Computed values

Sc₄ZrRh(110) slab (C2/m), 12.6 Å film / DFT (PBEsol) / DOS within ~0.2 eV of EF: 1.127 states/eV per atom
SrCu₂AsSb(100) slab (P4/nmm), 4.4 Å film / DFT (r2SCAN) / DOS within ~0.2 eV of EF: 0.432 states/eV per atom